DFT results

* YNbPd intermetallic [I4mm]: DFT-PBE density of states N(E) averaged over approximately E_F ± 0.2 eV 0.878 states/eV per atom, Fermi velocity averaged over the Fermi surface 2.630 10⁵ m/s
* Sn [Fm-3m], (110) surface, 5.1 Å film: DFT (LDA) calculated band gap E_g 0.0 eV; vs observed: bulk Sn (α): band gap = 0.0 eV (300 K, direct)
* ordered Sn0.5Si0.5S0.25Se1.75 [P1]: DFT-HSE06 calculated band gap E_g 2.6 eV
* PdAu2 intermetallic [Cmcm]: DFT-PBE V/N 17 Å^3/atom
* BiSbS3 [P21/m], ultrathin sheet, 3-layer: PBE+D3(BJ) calculated band gap E_g 0.6 eV
* cubic Laves phase CaRh2, neutral oxygen interstitial (O_i), periodic cell with 24 atoms: MS2 density of states N(E) averaged over approximately E_F ± 0.4 eV 0.716 states/eV per atom
* HfO2 [P42/nmc], (101) surface, 11.9 Å film: DFT-PBE electron affinity (EA) 2.6 eV; vs observed: HfO2 (phase not stated): electron affinity = 2.5 eV
* elemental rhodium (Rh) [Fm-3m]: DFT (LDA) density of states N(E) averaged over approximately E_F ± 0.4 eV 1.300 states/eV per atom
* gallium monoselenide (GaSe), ultrathin sheet, at an in-plane biaxial strain of +2%: DFT-HSE06 calculated largest eigenvalue gap in the neighborhood of the Fermi level 2.558 eV, calculated occupied-unoccupied gap 2.558 eV
* β-disilver telluride(001) [P21/c], d_slab = 3.8 Å: DFT-HSE06 IP 4.0 eV
* ordered Mg0.75Cd0.25, film, in (111) orientation,, thickness ≈ 8 Å, Bi substituted for the outermost Cd: DFT (LDA) (remark: doubtful) density of states N(E) averaged over approximately E_F ± 0.2 eV 0.338 states/eV per atom
* In3PAsSb [Pm], neutral indium antisite on the arsenic site (InAs) (site 1 of 2), 24-atom cell, chemical potentials of the pure elements: PET-OMAD-S (machine-learned potential) ΔE_f 1.7 eV
* ordered Mg0.5Zn0.5Se(11-20) [P3m1], d_slab = 10.2 Å: HSE06@PBE electron affinity (EA) 3.3 eV
* iridium platinum nickel silicide IrPtNi2Si4 [Pm], germanium dopant on a silicon site (GeSi) (next to 2 Ir, 3 Ni and 1 Pt), Ge doping level: 25%: DFT-PBEsol length of lattice vector a 5.261 Å, cell length b 3.481 Å, c lattice constant 5.940 Å, average of the 6 shortest interatomic distances from the doping site 2.446 Å, change in cell volume per atom 2.424 %
* Ag2In5 intermetallic [C2/m], (100) face, d_slab = 10.0 Å: DFT-PBE (remark: doubtful: the cells may differ in a second way, such as a distortion that only some of them made, so their differences needn't come from the stated change) E_vac − E_F 3.8 eV
* Li2VO2F, (100) film, about 9 Å thick (on the ordered crystal's own axes), with Ni for the outermost V: DFT-r2SCAN (remark: doubtful) E_vac − E_F 3.6 eV